DFT results

Crystal, Symmetry, Case, Functional, Remark, Result
"SiH₃N(CH₃)₂* → SiH₂N(CH₃)₂* + H* on F-precovered, Si-terminated TaSi₂(101̄2) (15.7 F/nm²)", -, 1.53 nm² cell, harmonic transition-state theory on optB88-vdW//rev-vdW-DF2, "the same calculation in rev-vdW-DF2 missed its lab check on clean surfaces' barriers; the surface itself rearranges; the layer rearranges into a lower form than its reference; it may split as it lands; the layer has a lower arrangement that the search missed; the barrier may be too high, as the path starts above the reactants' lowest state; counts from the reactant's rearranged layer; the top may be too high, as its layer is in a higher form than the reactant's; the search may have missed a lower arrangement of the layer; may include a further rebuilding of the surface; may be too fast, as any rise to the separated fragments isn't counted", log10 of the forward rate constant in s⁻¹ at 200 °C 2.3; log10 of the forward rate constant in s⁻¹ at 300 °C 4.1; log10 of the forward rate constant in s⁻¹ at 400 °C 5.4
amorphous In-Ga-Zn oxide (In:Ga:Zn = 2:3:1), -, "O atom (bonded to 1 In and 2 Ga; 3.82 Å from the defect) at an O vacancy (charge +2; the missing O was bonded to 2 In, 1 Ga and 1 Zn; nearest metals In at 2.0 Å, Zn at 2.0 Å, In at 2.4 Å, Ga at 2.6 Å and Ga at 3.6 Å)", LAK on r2SCAN geometries, such values missed their lab check; a learned potential made the glass, oxygen-17 quadrupolar coupling C_Q 4.66 MHz
O interstitial in an electrode/dielectric/electrode stack of amorphous Al₂O₃ between TiN(001), -, "2.1 Å inside the electrode from interface 1, 8.6×10¹³ per cm²", r²SCAN, one site in one model; the defect moves or rebonds away from this site, "shortest bond distance from the O atom, to a neighboring Ti 2.170 angstrom; net Bader charge of the O atom -1.45 e"
amorphous HfO₂ on an amorphous InGa₃Zn₂O₈ substrate, -, "O atom (bonded to 2 Ga at 1.96 to 1.99 Å, 1 In at 2.07 Å and 1 Zn at 2.15 Å; 4.0 Å from the defect's centre; 2.6 Å into the amorphous InGa3Zn2O8 from the interface) at an O vacancy with 2 N in place of 2 O beside it (charge 0; 0.2 Å into the amorphous InGa3Zn2O8 from the interface) in a stack", r2SCAN ΔSCF on HSE06 geometries, atoms' shifts narrowly missed their lab check; one small model of the interface; includes a wider rearrangement of the stack; atoms move off their sites, core-level shift (CLS) of O 1s from its mean binding energy inside the pristine (defect-free) amorphous InGa₃Zn₂O₈ 0.06 eV
bare Pt(111) slab, -, "Cl atom (bonded to 3 Pt of the surface; one of 2 alike) of the adsorbed product of the step WCl4* → WCl3* + Cl* (earlier: WCl5 dissociates at its bond to Cl), coverage 0.94 per nm²", r2SCAN ΔSCF on r2SCAN+rVV10 geometries, not checked against measurements; the program warned about the relaxation's electronic state; the product may have lower forms, "Cl 2p3/2 binding energy shift relative to Cl bonded to H in gas-phase HCl (work function of the adsorbate-free surface added) -3.31 eV; Cl 2p3/2 BE shift, initial-state part (adsorbate-free surface WF added, reference: Cl bonded to H in gas-phase HCl) 1.59 eV; Cl 2p3/2 BE shift due to final-state effects, referenced to Cl bound to H in HCl vapor (WF of the adsorbate-free surface added to the BE) -4.90 eV"
the aqueous cleavage of the Ge-Si bond of GeH(SiH3)2-SiH3 (a cluster model of SiGe) by HF with H3O⁺, -, "3 further explicit waters, etchant at 1 mol/L, its parts already together, dissociative path", r2SCAN-D4/SMD//B3LYP-D4, this method missed its lab check; the change with temperature is unreliable; ωB97M-V's barriers for Ge and SiGe are far above those from measured etch rates, log10(k_Eyring/s⁻¹) per bond at 80 °C with 1 mol/L pre-associated etchant -15.2
[WF(OH)₅]²⁻(aq), -, "octahedral, triplet", ωB97M-V/SMD//B3LYP-D4 with no outer waters, -, IAO net charge q(W) 1.74 e; F ligand charge (IAO) -0.69 e; average IAO charge per hydroxide ligand -0.61 e; net atomic charge of the most positive H from IAO population analysis 0.374 e; spin population ρ_s(W) 1.83
amorphous indium gallium zinc oxide with an atomic ratio of In:Ga:Zn = 3:1:1, -, "O atom (bonded to 3 In and 1 Zn; 2.58 Å from the defect) at an O vacancy (charge +2; the missing O was bonded to 2 In, 1 Ga and 1 Zn; nearest metals Zn at 2.3 Å, In at 2.5 Å, In at 2.7 Å, Ga at 2.9 Å and In at 3.1 Å)", r²SCAN, such values missed their lab check; a learned potential made the glass, oxygen-17 quadrupolar coupling C_Q 3.54 MHz; quadrupole asymmetry parameter η 0.19
amorphous SiO₂ surface model (OH coverage = 4.1 nm⁻²), -, "band of the bend of OH bonded to Si (one mode per cell) at the reacting site before the step O-H* + (O)2MoCl3* → (O)3MoCl2* + HCl (earlier: MoCl5 binds at O-H and loses Cl as HCl, then the grafted group loses Cl as HCl to another O-H), 1.5 nm² cell", GGA-PBEsol, "not checked against measurements; one small patch, and a learned potential made the glass", IR band intensity per simulation cell (electric field along the surface normal) 23 km/mol
isolated slab with 6 metal-atom layers built from bulk antipolar Pbca ZrO₂ in the (001) orientation, -, "indexed on a 10.1 × 5.3 × 5.1 Å cell, bare, doped with 1 Si for Zr per 53 Å² cell, dopants in the middle layers", LDA on r2SCAN+rVV10 geometries, not checked against measurements, silicon doping energy ΔE for film + SiO2 (α-cristobalite) → doped film + ZrO₂ (monoclinic) 2.070 eV per Si; unsigned change in vacuum-level step relative to the undoped film 0.23 eV
exit-channel complex of the gas-phase RhF₆ + SiCl₄ → RhClF₅ + SiCl₃F ligand exchange, -, quartet, PBE0-D3(BJ)//ωB97X-D3(BJ), not checked against measurements, ΔH(298 K) relative to separated reactants -118.2 kJ mol⁻¹
added chlorine atom in amorphous W₆₄B₂₀N₁₆, -, "in one cell, at the highest saddle of the easiest endless path, with nearby atoms W 2.22, W 2.27, W 2.31, W 2.44, N 2.53, N 2.55, W 2.57 Å away", r²SCAN, "a learned potential made the glass; no mode is imaginary here, as the unstable one also moves the host", "lowest of the three Cl vibrational frequencies with host atoms fixed 240 cm⁻¹; partial-Hessian vibrational frequency (only the Cl atom displaced, middle of three modes) 327 cm⁻¹; vibration frequency of the stiffest of the three chlorine modes in a static host 518 cm⁻¹"
orthorhombic HfO₂ (hafnium(IV) oxide), Pca2₁, "(Si_{Hf}–Sc_{Hf}) defect complex, charge -2, spin 1/2, about C1 symmetry, nucleus: O with 1 Si at 1.70 Å and 2 Hf at 2.09 to 2.24 Å, 1.7 Å from the atom with the most spin", r2SCAN on HSE06 geometries, the electron may be partly the host's own, ∫(ρ↑ − ρ↓) dV over the atom's Voronoi cell 0.038 electrons
glassy As₂Se₃, -, "reaction As-As + H2 → As-H + H-As of one molecule with one As-As bond, at one 2.54 Å bond picked as typical, with the attacked As bonded to 2 Se and 1 As, and the leaving As to 2 Se and 1 As at angles of 86° and 96° to the bond", r2SCAN on r2SCAN+rVV10 geometries, the same calculation in r2SCAN+rVV10 missed its lab check on reaction energies; a learned potential made the glass, "Δ_rE relative to the infinitely separated molecule and glass, negative if exoergic 0.49 eV"
amorphous indium gallium zinc oxide with an atomic ratio of In:Ga:Zn = 3:2:1, -, "In atom (bonded to 5 O; to 6 O without the defect; 3.99 Å from the defect) at interstitial H (charge -1; as H on metal; nearest metals In at 1.8 Å, Zn at 2.1 Å, Ga at 2.7 Å, Zn at 3.1 Å and Ga at 3.5 Å)", r²SCAN, "such values missed their lab check, which had only other elements; a learned potential made the glass; usually not the lowest form at this charge", ¹¹⁵In quadrupole coupling C_Q (eQV_zz/h) 217 MHz; quadrupole asymmetry parameter η 0.38
monoclinic zirconium(IV) oxide, -, "(Hf_{Zr}–Cl_{O}) defect complex, charge 0, spin 1/2, on the O site with 3 Zr at a mean 2.09 Å, about C1 symmetry, nucleus: Zr with 7 O at 2.06 to 2.29 Å, 5.58 Å from the atom with the most spin", PBEsol on HSE06 geometries, -, ∫(ρ↑ − ρ↓) dV over the atom's Voronoi cell 0.008 electrons
Si(100)-(2×1):H with one H bonded to each Si of every dimer, -, "band of the Si-H stretch of SiH bonded to three Si (4 modes per cell) at the reacting site before the step Si-H* + Hf(OMe)4 → Si-Hf(OMe)3* + MeOH, 1.2 nm² cell", rev-vdW-DF2, -, intensity-weighted ⟨ν̃_harm⟩ 2082 cm⁻¹
amorphous In-Zn oxide (In:Zn = 5:1), -, "O atom (bonded to 3 In and 1 Zn; 2.88 Å from the defect) at an O vacancy holding one H (charge +1; as H on metal; the missing O was bonded to 1 In and 2 Zn; nearest metals Zn at 1.8 Å, Zn at 1.9 Å, In at 2.0 Å, In at 3.2 Å and In at 3.7 Å)", r²SCAN, such values missed their lab check; a learned potential made the glass, oxygen-17 quadrupolar coupling C_Q -1.87 MHz; quadrupole asymmetry parameter η 0.89
a free-standing (101) film of 8 cation layers cut from polar orthorhombic (Pca21) Hf0.5Zr0.5O2, -, "polar axis c, Hf and Zr in alternate planes, at +1.5% biaxial strain, with 1 × (OH⁻ added on the positive face and H⁺ added on the negative face) per 38 Å² cell", HSE06 on r2SCAN+rVV10 geometries, not checked against measurements, "specific surface energy (mean of both faces, relative to the equally strained crystal and free H2O at 0 K) 1.17 J/m^2; energy referenced to the strain-free bulk monoclinic (P21/c) phase and gaseous H₂O at 0 K 428.4 meV per cation; excess energy of the equally strained parent bulk over the zero-strain bulk monoclinic polymorph (P21/c) 83.5 meV per cation"
orthorhombic TiSi₂ (titanium disilicide), Cmcm, "C49 structure, axes a < c < b, in shear on (001) along [100], other stresses relaxed", RPBE, the same calculation in r2SCAN missed its lab check; in r2SCAN an instability sets in before the peak, ideal shear strength τ_max (first peak of true stress vs. strain) 16.2 GPa
cubic ordered Ga₀.₈₇₅Al₀.₁₂₅As, F4̄3m, "Er_{Al} defect, an ordered alloy", DD-RSH-CAM, -, minimum Er–As interatomic distance in charge state 0 2.68 angstrom; off-center displacement of Er (charge state 0) 0.12 angstrom
the aqueous cleavage of the In-As bond of In(OH)2(H2O)-AsH2 (a cluster model of InAs) by OH⁻, -, "4 further explicit waters, etchant at 1 mol/L, hydrolysis", PBE0-D3(BJ)/SMD//B3LYP-D4, this method missed its lab check; includes the metal's uptake of water; the metal may hold too few waters, "ΔG of the reactant complex vs. separated reactants (25 °C) -43.7 kJ mol⁻¹; first transition-state Gibbs energy relative to separated reactants for In–As bond breaking at 25 °C 69.8 kJ mol⁻¹; ΔG(INT) relative to reactants at infinite separation, bond broken, no new group other than water on the metal, 25 °C 62.9 kJ mol⁻¹; Gibbs free energy of the second transition state (H transfer) relative to the separated reactants at 25 °C 70.5 kJ mol⁻¹; ΔG(separated reactants → product complex) at 25 °C 15.0 kJ mol⁻¹"
the reaction Ru(CH2CHCHCH2)(PhEt)* → Ru(CH2CHCHCH)(PhEt)* + H* on Ru(10-11), -, PhEt: ethylbenzene, harmonic transition-state theory on optB88-vdW//rev-vdW-DF2, "the same calculation in rev-vdW-DF2 missed its lab check on barriers; an adsorbate's ring lies on the surface, and has nearly left its metal", log10 of the forward rate constant in s⁻¹ at 200 °C 9.9; log10 of the forward rate constant in s⁻¹ at 300 °C 10.5; log10 of the forward rate constant in s⁻¹ at 400 °C 10.9
amorphous In-Ga-Zn oxide (In:Ga:Zn = 5:1:6), -, "O atom (bonded to 1 In and 3 Zn; 2.91 Å from the defect) at an O vacancy with one H 2.7 Å away (charge -1; as H on metal; the missing O was bonded to 1 In and 3 Zn; the metals nearest to the vacant site are Zn at 1.6 Å, Zn at 1.8 Å, In at 2.0 Å, Zn at 2.2 Å and Zn at 3.1 Å)", r²SCAN, "such values missed their lab check; a learned potential made the glass; it may ionize in a larger cell; metals trap two of the electrons, and in HSE06 such forms are almost never as stable as charge +1", oxygen-17 quadrupolar coupling C_Q 2.65 MHz; quadrupole asymmetry parameter η 0.57